Task: estimate the r2SCAN molecular dynamics result for a lattice S atom given an initial recoil energy in MoS₂ (2H polytype, bonded to 3 Mo, 150-atom supercell at 0 K, r2SCAN+rVV10 lattice, recoil along [0.8 -1 0.2 -0.14], 60° off a bond direction, passing 1.4 Å from the S atom 2.8 Å ahead, single trajectory at 13.1 eV recoil).
Answer: potential energy over the perfect crystal's (at 442.99 fs) 8.43 eV

Q: What does RPBE on r2SCAN geometries give for a lattice Te atom given an initial recoil energy in Sb₂Te₃ (Bi2Te3-type, 3 Sb nearest neighbours, 140 atoms, 0 K, lattice fixed at r2SCAN+rVV10, PKA launched about 3° off [101̄0], 64° away from a bonded neighbour, passing 1.8 Å from the Sb atom lying 4.9 Å ahead, one run with an 8.29 eV PKA) (remark: not checked against measurements)?
A: The potential energy over the perfect crystal's (at the trajectory's highest frame) is 6.04 eV.

Task: estimate the r2SCAN meta-GGA result for a lattice P atom given an initial recoil energy in GaP (space group F4̄3m, cubic) (primary knock-on atom with 4 bonds to Ga, given 39.1 eV of kinetic energy along [0.32 -0.48 1], 26° from head-on with a bonded neighbor, aimed 1.0 Å wide of the Ga atom 2.1 Å ahead, one 144-atom simulation at 0 K) (remark: not checked against measurements; may be off, as a trajectory didn't conserve energy well).
Answer: potential energy over the perfect crystal's (at the trajectory's highest frame) 28.02 eV

Q: What does r2SCAN molecular dynamics give for a lattice Sb atom given an initial recoil energy in GaSb (space group F4̄3m, cubic) (primary knock-on atom with 4 bonds to Ga, given 11.9 eV of kinetic energy along [0.32 -0.48 1], 26° from head-on with a bonded neighbor, aimed 1.2 Å wide of the Ga atom 2.4 Å ahead, one 144-atom simulation at 0 K)?
A: The potential energy over the perfect crystal's (at 861.16 fs) is 6.99 eV and the potential energy over the perfect crystal's (at 1288.66 fs) is 5.48 eV.

Q: What does HSE06 on r2SCAN geometries give for a lattice P atom given an initial recoil energy in InP (space group F4̄3m, cubic) (4-fold coordinated by In, 144 atoms in the cell, 0 K, knock-on direction ≈3° from [111] and 68° from an outward bond vector, In atom 4.4 Å ahead and 2.2 Å off that line, one run with recoil energy 9.09 eV) (remark: not checked against measurements)?
A: The potential energy over the perfect crystal's (at the trajectory's highest frame) is 8.54 eV.

Task: estimate the r2SCAN molecular dynamics result for a lattice Si atom given an initial recoil energy in SiC (space group P6₃mc, hexagonal) (4H, one of the inequivalent lattice sites of the polytype, 4 bonded C neighbours, 192-atom cell, T = 0 K, recoil direction ≈3° off [112̄0], 37° off the direction to a bonded neighbour, passing 0.2 Å from the Si atom 3.1 Å ahead, one MD run with a 56.3 eV recoil).
Answer: potential energy over the perfect crystal's (at 415.22 fs) 27.61 eV and potential energy over the perfect crystal's (at 618.98 fs) 19.34 eV

Q: What does r2SCAN molecular dynamics give for a lattice Se atom given an initial recoil energy in WSe₂ (2H polytype, bonded to 3 W, 150-atom supercell at 0 K, r2SCAN+rVV10 lattice, recoil along [-1 0.24 0.76 0.03], 38° off a bond direction, passing 1.0 Å from the Se atom 3.1 Å ahead, single trajectory at 27.1 eV recoil)?
A: The potential energy over the perfect crystal's (at 61.49 fs) is 15.37 eV, the potential energy over the perfect crystal's (at 93.31 fs) is 20.31 eV, the potential energy over the perfect crystal's (at 141.98 fs) is 19.76 eV, the potential energy over the perfect crystal's (at 206.88 fs) is 17.71 eV, the potential energy over the perfect crystal's (at 311.6 fs) is 17.99 eV and the potential energy over the perfect crystal's (at 463.81 fs) is 14.13 eV.

Q: What does r2SCAN molecular dynamics give for a lattice O atom given an initial recoil energy in HfO₂ (m-phase (baddeleyite, a < b < c, β = 99°), PKA coordinated by 4 Hf, 192 atoms, T = 0 K, recoil along [1 0.58 -0.25] at 31° to a bonded-neighbour direction, passing 1.0 Å from the O atom 2.8 Å downrange, one trajectory, E_PKA = 35.7 eV)?
A: The potential energy over the perfect crystal's (at 27.63 fs) is 14.07 eV, the potential energy over the perfect crystal's (at 41.5 fs) is 23.62 eV, the potential energy over the perfect crystal's (at 62.92 fs) is 23.33 eV, the potential energy over the perfect crystal's (at 93.46 fs) is 25.20 eV, the potential energy over the perfect crystal's (at 139.31 fs) is 20.97 eV and the potential energy over the perfect crystal's (at 209.43 fs) is 17.32 eV.

Q: What does RPBE on r2SCAN geometries give for a recoiling Si atom in SiO2 (α-quartz structure, bonded to 4 O, 180-atom cell at 0 K, kicked about 3° off [11-20], 56° from pointing at a bonded neighbour, on a line that passes 0.3 Å from the Si atom 4.9 Å ahead, one trajectory after a recoil of 35.7 eV) (remark: not checked against measurements)?
A: The potential energy over the perfect crystal's (at the trajectory's highest frame) is 26.35 eV.

Q: What does PBEsol on r2SCAN geometries give for a recoiling Ga atom in GaN (space group P63mc) (wurtzite structure, bonded to 4 N, 192-atom cell at 0 K, kicked along [-0.73 1 -0.27 -0.28], 43° from pointing at a bonded neighbour, on a line that passes 1.0 Å from the N atom 3.6 Å ahead, one trajectory after a recoil of 61.6 eV) (remark: not checked against measurements)?
A: The potential energy over the perfect crystal's (at the trajectory's highest frame) is 43.85 eV.

Task: estimate the RPBE on r2SCAN geometries result for a lattice W atom given an initial recoil energy in WS₂ (2H polytype, coordinated by 6 S, 150-atom supercell, T = 0 K, r2SCAN+rVV10 lattice parameters, recoil direction about 3° from [1̄010] and 38° from the direction to a bonded neighbor, impact parameter 1.5 Å with the S atom 1.9 Å ahead, single trajectory at a recoil energy of 32.6 eV) (remark: not checked against measurements; may be off, as a trajectory didn't conserve energy well).
Answer: potential energy over the perfect crystal's (at the trajectory's highest frame) 25.96 eV

Q: What does r2SCAN molecular dynamics give for a lattice N atom given an initial recoil energy in Si₂N₂O (sinoite phase, lattice parameters c < b < a, knock-on atom bound to 3 Si, supercell of 200 atoms at 0 K, launched with 29.7 eV in the [0.71 -0.33 1] direction, 32° from head-on toward a bonded neighbour, Si atom 1.4 Å ahead and 0.9 Å off the launch line, single run)?
A: The potential energy over the perfect crystal's (at 292.04 fs) is 14.83 eV.

Task: estimate the r2SCAN molecular dynamics result for a lattice Al atom given an initial recoil energy in AlAs (space group F4̄3m, cubic) (144-atom simulation box at 0 K, individual trajectory at recoil energy 9.95 eV, 4 bonded As neighbours, impulse along [0.34 0.92 -1] at 49° to the direction towards one of them, Al atom 3.9 Å forward along the recoil axis and 1.0 Å off it).
Answer: potential energy over the perfect crystal's (at 37.57 fs) 5.24 eV, potential energy over the perfect crystal's (at 55.51 fs) 6.87 eV, potential energy over the perfect crystal's (at 80.81 fs) 7.62 eV, potential energy over the perfect crystal's (at 124.64 fs) 8.27 eV, potential energy over the perfect crystal's (at 183.08 fs) 7.08 eV and potential energy over the perfect crystal's (at 270.73 fs) 7.24 eV

Q: What does PBEsol on r2SCAN geometries give for a lattice Al atom given an initial recoil energy in AlSb (space group F4̄3m, cubic) (4-fold coordinated by Sb, 144 atoms in the cell, 0 K, knock-on direction ≈3° from [1̄1̄1̄] and 68° from an outward bond vector, Sb atom 4.6 Å ahead and 2.3 Å off that line, one run with recoil energy 24.8 eV) (remark: not checked against measurements)?
A: The potential energy over the perfect crystal's (at the trajectory's highest frame) is 20.00 eV.

Q: What does RPBE on r2SCAN geometries give for a lattice In atom given an initial recoil energy in InGaAs₂ (CuAu-ordered zinc blende, PKA bonded to 4 As, 144-atom supercell, 0 K, recoil ≈3° off [001], 50° from the nearest bond direction, impact parameter 2.0 Å to the As atom 1.7 Å ahead, single trajectory at E_PKA = 18.8 eV) (remark: not checked against measurements)?
A: The potential energy over the perfect crystal's (at the trajectory's highest frame) is 12.80 eV.

Q: What does r2SCAN molecular dynamics give for a lattice Al atom given an initial recoil energy in AlF₃ (176-atom α-AlF₃ supercell at 0 K, 6-fold F-coordinated recoil atom, v ∥ [-0.28 1 -0.72 -0.28], 24° to the nearest bond, b = 0.8 Å for the F atom 1.6 Å ahead, one trajectory, T_recoil = 74 eV)?
A: The potential energy over the perfect crystal's (at 3.43 fs) is 12.50 eV, the potential energy over the perfect crystal's (at 4.96 fs) is 20.89 eV, the potential energy over the perfect crystal's (at 7.29 fs) is 13.14 eV, the potential energy over the perfect crystal's (at 10.62 fs) is 24.17 eV, the potential energy over the perfect crystal's (at 16.15 fs) is 23.46 eV and the potential energy over the perfect crystal's (at 24.46 fs) is 31.35 eV.